DFT results

Q: What does HSE06 give for KCa2Br5 (Immm)?
A: The computed E_gap is 4.93 eV.

Q: What does r²SCAN give for Zr6FeSi2 (P-62m)?
A: The magnon energy bandwidth is 146 meV.